Pd$_{6}$HfSn (Fm-3m) / TM / computed band gap: 0.0 eV
BeCu$_{2}$GeS$_{4}$ (I-42m) / B1WC / computed band gap: 1.7 eV
RbKSeS (P3m1), on the lattice of CsKSeS / WC / computed band gap: 0.9 eV
Ca$_{3}$Be$_{2}$Cu$_{2}$As$_{4}$ (P-3m1) / GGA-PBEsol / computed band gap: 0.0 eV
Ca$_{2}$IrH$_{5}$ (I4mm) / r2SCAN+rVV10 / computed band gap: 1.0 eV
Mg4Se3O (Pm-3m) / GGA-PBEsol / computed band gap: 1.5 eV
TiW$_{2}$Ru (Immm) / DFT-LDA / computed band gap: 0.0 eV
Zr$_{2}$CuZn (P4/mmm) / HSE / computed band gap: 0.0 eV
TeAsCl (P6$_{3}$mc), +1.2% uniaxial strain along [1-100] / rVV10 / computed band gap: 0.8 eV
LaAlGa$_{2}$O$_{6}$ (R-3) / TM / computed band gap: 3.7 eV
barium hexafluorostannate (#225) / r²SCAN / computed band gap: 6.8 eV
Zn$_{2}$GeSiSbP$_{3}$ (P1), on the lattice of Zn2SnSiSbP3 / TASK / computed band gap: 1.3 eV
Ni2Co3Pd (P-6m2), -0.5% biaxial strain in the (11-20) plane / HSE (remark: doubtful: the cell isn't fully relaxed) / computed band gap: 0.0 eV
CoNiB2 (Amm2) / optB88-vdW / computed band gap: 0.0 eV
K$_{6}$OSI$_{2}$ (Fm-3m) / RS-DDH / computed band gap: 3.5 eV
CO2 (C2), -3% biaxial strain in the (001) plane / r2SCAN+D3(BJ) / computed band gap: 8.8 eV
BaSr7Si16 (Pm) / HSE / computed band gap: 1.2 eV
InAl$_{3}$P$_{2}$As$_{2}$ (P-4m2), +1% uniaxial strain along [110] / GLLB-SC / computed band gap: 2.3 eV
ordered In0.25Ga0.25Al0.5Sb (Amm2) / r2SCAN+D4 / computed band gap: 0.5 eV
CaGe$_{3}$S$_{4}$ (Pm), -1.2% biaxial strain in the (010) plane / r2SCAN+rVV10 (remark: doubtful: this method may have relaxed the cell to another structure than the given one) / computed band gap: 0.8 eV
Mg$_{4}$SeTe$_{3}$ (I-42m), -0.8% biaxial strain in the (001) plane / rMGGAC / computed band gap: 3.5 eV
Pb$_{4}$Hg$_{3}$S$_{6}$Se (R3m), at 1 GPa / HSE / computed band gap: 1.1 eV
CaAgSeBr (R-3m), on the lattice of CaAgSeI / HSE06+D3 / computed band gap: 2.6 eV
NaLi$_{2}$BrI$_{2}$ (I4/mmm) / WC / computed band gap: 3.8 eV